First-principles data

the V_N + 2H defect close to the Al<sub>2</sub>O<sub>3</sub>/Al<sub>0.25</sub>Ga<sub>0.75</sub>N(0001) interface (1.5 Å deep in Al<sub>0.25</sub>Ga<sub>0.75</sub>N, interface 1, Ga-face (0001) Al<sub>0.25</sub>Ga<sub>0.75</sub>N/Al<sub>2</sub>O<sub>3</sub>) was studied in r2SCAN (remark: one site in one model; not checked against measurements), where its total detachment energy of 2 H to free atoms at unchanged charge state 0 equals 4.50 eV, its total detachment energy of 2 H to free atoms at unchanged charge state -1 equals 5.11 eV, its total detachment energy of 2 H to free atoms at unchanged charge state -2 equals 4.85 eV and its total detachment energy of 2 H to free atoms at unchanged charge state -3 equals 4.56 eV.
A surface Si atom (bonded to Si and 4 Ti, and to 2 C and Co of the adsorbate; level with the adsorbate-free surface's top heavy atom) beside intact adsorbed dicobalt hexacarbonyl tert-butylacetylene on TiSi<sub>2</sub>(001) (Strukturbericht C54, clean surface) (coverage 0.64 × 10¹⁴ cm⁻²) was studied in r2SCAN+rVV10 (remark: the thin slab distorts; the surface is metastable, as it has a lower form; partly dissociated, with a bond stretched by over 18%), where its Si-Si bond distance equals 2.54 Å, its shortest Si-Ti bond distance equals 2.58 Å, its longest Si-Ti bond distance equals 2.96 Å, its minimum Si–C bond distance to the adsorbed species equals 2.01 Å, its longest Si–C bond length to the adsorbate equals 2.14 Å and its bond length between surface Si and adsorbate Co equals 2.36 Å.
Si on Ga's site with added H near the interface of pseudomorphic Al0.25Ga0.75N on GaN(0001) (3.6 Å deep in GaN, interface 1, Ga-face (0001) GaN/Al<sub>0.25</sub>Ga<sub>0.75</sub>N) was studied in TASK (remark: one site in one model; the passivant doesn't stay bonded at the defect; the same calculation in HSE06 missed its lab check), where its trap energy E<sub>T</sub> − E<sub>V</sub> for the +2/0 transition, with respect to the GaN valence band equals 1.95 eV.
Within rev-vdW-DF2, Al(C2H5)I2 adsorbed on Al-terminated D023-ZrAl3(110) (remark: this method missed its lab check; some starts fell apart, so it may be short-lived) is found to have a ΔE<sub>ads</sub> (negative for stable adsorption) of -2.20 eV and a formation energy ΔE<sub>f</sub> with respect to solid aluminum and gaseous CH<sub>4</sub>, HI and H<sub>2</sub> of -2.73 eV.
Within r2SCAN+rVV10//rev-vdW-DF2, the reaction Ir(EtCp)(CO)2* → Ir(EtCp)(CO)* + CO* on Ir(111) precovered with 7.4 O per nm² (periodic surface cell of 1.61 square nanometres) (remark: the same calculation in rev-vdW-DF2 missed its lab check on clean surfaces' barriers; the saddle has no imaginary mode on a rigid slab; it binds differently on the clean surface) is found to have a transition-state energy relative to that on the clean surface, both referenced to the gas phase of 1.94 eV.
Within LAK on r2SCAN geometries, an O atom (bonded to 1 In and 3 Zn; to 1 In and 2 Zn without the defect; 2.77 Å from the defect) at interstitial H (charge -1; as H on metal; nearest metals Ga at 1.8 Å, Zn at 1.8 Å, Zn at 2.8 Å, In at 2.9 Å and Ga at 3.1 Å) in amorphous In-Ga-Zn oxide (In:Ga:Zn = 1:3:2) (remark: such values missed their lab check; a learned potential made the glass; usually not the lowest form at this charge) is found to have a C_Q(¹⁷O) of -2.64 MHz.
O diffusion along the coincidence interface of Mo(110) with TiN(001) (12:10 lattice match, 26.2° rotation, strains of -1.9% and -4.1% in TiN) was studied in RPBE (remark: the same calculation in r2SCAN missed its lab check; an idealized interface), where its ΔE<sub>sub</sub> of O relative to the most stable O state there equals 0.77 eV and its excess energy of O on an interstitial site over the most favorable O configuration there equals 0.00 eV.
Within PBE0-D3(BJ)/SMD//B3LYP-D4 with no outer waters, the one-electron reduction of [WOCl(OH)<sub>2</sub>(H<sub>2</sub>O)<sub>2</sub>] to [WCl(OH)<sub>3</sub>(H<sub>2</sub>O)<sub>2</sub>] in water with uptake of one H⁺ (remark: the same calculation in ωB97M-V/SMD missed its lab check; the method's mean absolute error on like measurements is 0.38 V) is found to have a standard redox potential (vs. SHE) of -0.64 V.
A Cd interstitial defect (Cd<sub>i</sub>) in MoSi<sub>2</sub> (I4/mmm) was studied in optB86b-vdW on r2SCAN geometries (remark: not checked against measurements; may not be converged with the cell's size; a lower, disordered structure isn't counted; it pushes an atom of Si off its site), where its heat of solution of Cd from bulk cadmium equals 6.94 eV.
Within rev-vdW-DF2, the band of the symmetric Ru-C stretch of CH bonded to two C and Ru (one mode per cell) at the reacting site after the step RuCp2 → Ru(C5H5)* + C5H5* on uncovered (111) face of aluminum (slab model with a cell area of 1.1 nm²) (remark: such values missed their lab check in r2SCAN+rVV10; the product may have lower forms) is found to have a band position (harmonic approximation) of 311 cm^-1.
the decomposition HCOOH* → HCO* + OH* at 1.7 (EtCp) nm⁻² precoverage on Rh(211) (periodic surface cell of 1.78 square nanometres) was studied in harmonic transition-state theory on RPBE//rev-vdW-DF2 (remark: any barrier to entering the layer is left out), where its common logarithm of the reaction probability per surface collision from the gas phase at 300 °C, layer blocking not included equals -8.8.
Within r2SCAN+rVV10 on rescaled r2SCAN geometries, interstitial N in Ag (Fm-3m) (most stable site, N next to 6 Ag, N taken from NH3 with release of H2) (remark: the same calculation in r2SCAN missed its lab check on heats of solution) is found to have a solution energy E<sub>sol</sub> excluding zero-point energy of 4.05 eV and a dissolution energy with r2SCAN zero-point correction of 3.60 eV.
Within rev-vdW-DF2, scission of surface-bound Al(CH<sub>3</sub>)<sub>3</sub>Cl into surface-bound Al(CH<sub>3</sub>)<sub>2</sub>Cl and CH<sub>3</sub> on W(110) (remark: this method missed its lab check; a bond is so stretched that an adsorbate may be little more than its pieces) is found to have an activation barrier relative to the adsorbed reactant of 0.03 eV.
An O atom (neighbours Zn at 1.97 Å (which has 4 O), In at 2.05 Å (4 O), In at 2.17 Å (6 O), Zn at 2.44 Å (5 O); 2.22 Å from the defect) at an O vacancy (charge +2; the missing O was bonded to 2 In, 1 Ga and 1 Zn; nearest metals Zn at 2.0 Å, Ga at 2.5 Å, In at 2.6 Å, In at 2.7 Å and Ga at 2.8 Å) in amorphous In-Ga-Zn oxide (In:Ga:Zn = 2:1:2) was studied in r2SCAN with half a core hole (remark: such values missed their lab check; a learned potential made the glass), where its oxygen K-edge absorption threshold shift ΔE relative to the same atom in the absence of the defect equals -0.32 eV and its centre-of-gravity shift of the O K-edge absorption spectrum with respect to the same atom in the defect-free cell equals -0.47 eV.
the reaction MoH2Cp2* → MoH2(cyclo[CCHCHCHCH])(Cp)* + H* on Mo(321) precovered with 1.8 (Cp) per nm² (periodic surface cell of 1.67 square nanometres) was studied in rev-vdW-DF2, where its d<sub>TS</sub>(C-H), breaking bond equals 1.57 Å, its transition-state imaginary-mode wavenumber with immobile slab atoms, sign dropped equals 1035 cm^-1, its net Bader charge of the adsorbate at the transition state equals -2.38 e and its ZPVE correction to the forward barrier height equals -0.11 eV.
The etch step (*Ge)GeHF2 → *GeF + GeHF(g) (GeHF leaving) on Ge(111), with one H on each top Ge atom (1.25 nm² cell) was studied in HSE06-D3(BJ)//r2SCAN+rVV10 (remark: its k-points omit Γ, so the gap may be too wide; the saddle covers only part of the step), where its theoretical E<sub>gap</sub> (thin slab, incl. surface states, TS) equals 1.69 eV.
Within r2SCAN with semicore states, an In atom (bonded to 5 O at 2.07 to 2.22 Å) (the lower in coupling of 2 such) in amorphous In-Zn oxide (In:Zn = 5:1) (defect-free, quenched sample 7) (remark: such values missed their lab check, which had only other elements; a learned potential made the glass) is found to have a quadrupole coupling constant C_Q of ¹¹⁵In of 322 MHz.
Within harmonic transition-state theory on r2SCAN+rVV10//rev-vdW-DF2, the reaction TiCpCl3* → Ti(cyclo[CCHCHCHCH])Cl3* + H* on Al-terminated Al3Ti(110) precovered with 5.0 C2H5 per nm² (1.4 nm² cell) (remark: the same calculation in rev-vdW-DF2 missed its lab check on clean surfaces' barriers; the layer rearranges into a higher form than its reference, and a lower one may exist; may be too fast, as any rise to the separated fragments isn't counted) is found to have a log10(k<sub>1</sub>/s⁻¹), forward step, T = 200 °C of -10.6, a log10(k<sub>1</sub>/s⁻¹), forward step, T = 300 °C of -6.6, a log10(k<sub>1</sub>/s⁻¹), forward step, T = 400 °C of -3.8 and a common logarithm of the reaction probability per surface collision from the gas phase at 300 °C, layer blocking not included of -19.9.
Within r2SCAN, the vacancy–H complex (V<sub>O</sub>–H<sub>i</sub>) in hafnon (HfSiO<sub>4</sub>) (charge +1, atom: Si with 1 H at 1.52 Å and 3 O at 1.61 Å, 1.5 Å from the defect) (remark: the H fills the vacancy) is found to have a QTAIM atomic charge of Si in the ground state of 3.09 e and a shift in the QTAIM atomic charge of Si from its value in the defect-free crystal of -0.10 e.
A surface Al atom (bonded to 5 O; 0.7 Å below the adsorbate-free surface's top heavy atom) beside intact adsorbed SnCl4 on bare α-Al2O3(0001) (coverage 0.73 per nm²) was studied in PBEsol ΔSCF on r2SCAN+rVV10 geometries (remark: its lab check passed, but had no case like this; partly dissociated, with a bond stretched by over 18%; at best metastable, as a reacted form is lower), where its XPS chemical shift of Al 2p3/2 from the substrate component equals -0.16 eV.
A C atom (bonded to 3 H and O) of intact adsorbed SiMe3(OMe) on fluorinated monoclinic HfO2(-111), with 18.3 F per nm² (coverage 0.76 per nm²) was studied in r2SCAN ΔSCF on r2SCAN+rVV10 geometries (remark: its lab check passed, but had no case like this; the surface is metastable, as it has a lower form; a bond of the surface opens), where its C 1s BE (vs. E<sub>vac</sub> of the adsorbate-free surface, one-point calibration to experiment) equals 293.46 eV.
Co(acac)3 adsorbed on Si-terminated CoSi2(111) precovered with 2.0 acac per nm² (1.49 nm² cell, acac: acetylacetonate) was studied in RPBE//rev-vdW-DF2 (remark: the same calculation in rev-vdW-DF2 missed its lab check on clean surfaces; it binds differently on the clean surface), where its ΔΔE_ads vs. clean surface (positive = weaker binding) equals -0.98 eV.
interstitial hydrogen close to the interface between Si<sub>3</sub>N<sub>4</sub> and GaN(1-100) (distance to interface 2 = 0.8 Å, in a-Si<sub>3</sub>N<sub>4</sub>, CN(N) = 1 at q = +1, CN(Ga) = 1 and CN(Si) = 1 at q = -1) was studied in r2SCAN (remark: one site in one model; the same calculation in HSE06 missed its lab check), where its effective correlation energy U_eff at charge state 0 equals -3.11 eV.
Within HSE06 on r2SCAN geometries, an O atom (bonded to 1 Ga and 3 Zn; 3.58 Å from the defect) at an O vacancy with one H 2.4 Å away (charge -1; as H on metal; the missing O was bonded to 1 Ga and 3 Zn; the metals nearest to the vacant site are Zn at 1.6 Å, Ga at 1.8 Å, Zn at 2.0 Å, Zn at 2.5 Å and Zn at 3.5 Å) in amorphous Ga-Zn oxide (Ga:Zn = 1:2) (remark: such values missed their lab check; a learned potential made the glass; metals trap two of the electrons, and in HSE06 such forms are almost never as stable as charge +1) is found to have a C_Q(¹⁷O) of 3.04 MHz.
The Cd–Sn complex (CdGa–SnGa) in GaN (charge 0, atom: N with 2 Ga at 1.91 Å, 1 Sn at 2.01 Å and 1 Cd at 2.21 Å, 2.0 Å from the defect) was studied in r2SCAN ΔSCF (remark: such values missed their lab check), where its E<sub>B</sub>(N 1s) − E<sub>B</sub>(N 1s, perfect crystal) equals -0.22 eV, its initial-state component of the nitrogen 1s XPS chemical shift, referenced to the defect-free host equals -0.13 eV and its final-state term of the N 1s CLS (referenced to the defect-free bulk) equals -0.09 eV.
polar o-ZrO<sub>2</sub> with 6.25% of the cations replaced by La and 1.56% of the O sites left vacant as compensation (ε<sub>xx</sub> = ε<sub>yy</sub> = +2% referred to the polar phase's (111) plane, this phase's own lowest-energy orientation, one SQS realization, Zr<sub>30</sub>La<sub>2</sub>O<sub>63</sub>) was studied in LDA (remark: not checked against measurements), where its theoretical E<sub>gap</sub> (counting any defect levels) equals 3.41 eV.
Within HSE06 on r2SCAN geometries, a Zn atom (bonded to 4 O; 3.85 Å from the defect) at interstitial H (charge -1; as a hydroxyl; nearest metals Zn at 2.4 Å, Ga at 2.4 Å, Zn at 2.4 Å, Zn at 2.6 Å and Ga at 3.2 Å) in gallium zinc oxide (amorphous, 1 Ga per 1 Zn) (remark: such values missed their lab check; a learned potential made the glass; metals trap two of the electrons; includes a lasting rearrangement of the glass; the sign means little, as η is near 1) is found to have a ⁶⁷Zn C_Q of -21.4 MHz.
A substitutional Se atom (SeC) in C (Fd-3m) (overall spin moment 0 μB when the defect charge is +2, 1 μB when it is +1) was studied in HSE06 (remark: such energies were too low in their lab check), where its vertical emission energy for radiative electron capture at charge state +2 equals 1.86 eV, its vertical excitation energy from the defect level to the CBM, initial charge state +1 equals 3.04 eV, its E<sub>em</sub>^vert (h⁺ capture, initial q = +1) equals 2.26 eV and its vertical valence-band-to-defect transition energy, initial charge +2 equals 3.43 eV.
ZrCl4 adsorbed on AlN(10-10), with one OH on each top Al and one H on each top N (coverage 1.08 per nm², intact) was studied in r2SCAN+rVV10 (remark: the surface is metastable, as it has a lower form), where its net Bader charge of the adsorbate equals -0.12 e and its vacuum level shift ΔE<sub>vac</sub> due to adsorption equals 1.50 eV.
Vanadium diffusing by the vacancy mechanism in RuSi (Pm-3m) (Ru-site substitutional–vacancy pair, vacancy also on the Ru site) was studied in PBEsol on r2SCAN geometries (remark: not checked against measurements; an upper bound; activation energies built on it missed their lab check), where its 3D migration barrier equals 3.29 eV and its highest transition-state energy among the impurity hops, referenced to the ground-state impurity–vacancy complex equals 2.55 eV.
Within HSE06, amorphous indium gallium zinc oxide (In:Ga:Zn = 1:1:2 in atomic ratio) with interstitial oxygen (site whose relaxed q = 0 state is a peroxy group, bonds in Å: first O to Ga 1.89 and 1.97, second O to Zn 2.10 and In 2.14) (remark: a learned potential made the glass; not checked against measurements, and a related check on crystals missed; a single hole may be bound too weakly; one site in one model; includes a lasting rearrangement of the glass; a lower form of another sort isn't counted) is found to have a (2-/-) defect level below the bottom of the conduction band of 1.76 eV and a (2-/-) defect level above the top of the valence band of 0.81 eV.
The band of the antisymmetric C-H stretch of CH3 bonded to In (4 modes per cell) at the reacting site after the step O-SiMe3* + InMe3 → O-InMe2* + SiMe4 (earlier: SiMe3(NMe2) binds at O-H and loses NMe2 as HNMe2) on hydroxylated (101) face of α-cristobalite SiO<sub>2</sub> with 4.9 OH nm⁻² present as single silanols (slab model with a cell area of 1.6 nm²) was studied in PBEsol (remark: another conformer than in r2SCAN+rVV10; the product may have lower forms), where its mean length of the bonds involved in the stretch equals 1.101 Å.